Calculated properties

MoAlO<sub>4</sub> in #12 was studied in LDA, where its mean atomic volume equals 10 A^3/atom.
Pb<sub>4</sub>CuNi<sub>3</sub>Zr<sub>4</sub> in #215 was studied in r2SCAN, where its mean atomic volume equals 20 A^3/atom.
Within r2SCAN, Ni<sub>3</sub>Si<sub>7</sub>P<sub>10</sub> in #1 (spin polarisation off) is found to have a mean atomic volume of 17 A^3/atom.
PbTe2 in P3m1 was studied in r2SCAN, where its mean atomic volume equals 35 A^3/atom.